## Co4RhNiAl6 [Imm2], +0.5% uniaxial strain along [001]
PET-OMat-S (machine-learned potential) results
strain energy: 0.210 meV atom⁻¹
uniaxial stress (tension positive): 1.112 GPa

## Cd2ZnS2Te [P3m1]
DFT-LDA results
theoretical energy gap: 0.00 eV

## Ba2UP2O10 [C2/m]
revTPSS results
remark: doubtful: it includes the strain energy of another functional's geometry
formation energy per atom: -2.85 eV per atom

## SrV2O4 [Cmcm]
DFT (PBEsol) results
density: 5.529 g cm⁻³
average nearest-neighbour interatomic distance: 2.033 Å
a-axis lattice constant: 3.095 Å
lattice parameter b: 9.755 Å
cell length c: 10.09 Å
mean distance d_avg of the 6 nearest atoms from the Sr site: 2.476 Å

## C22H18O2 [P-1], at 0.5 GPa
PBEsol+D3(BJ) results
remark: doubtful
effective mass of electrons: 8.70 m0

## ZnBeSeTe [P3m1]
hybrid DFT (HSE06) results
effective mass of electrons: 0.19 m0

## SrHOF [P63mc], +4.5% shear strain between [1-100] and [11-20]
DFT (r2SCAN) results
effective mass of electrons: 0.50 m0

## VF4 (vanadium tetrafluoride) [P21/c], no spin
DFT-LDA results
remark: doubtful: it includes the strain energy of another functional's geometry
ΔE with respect to the FM-initialized state: 105.3 meV per V atom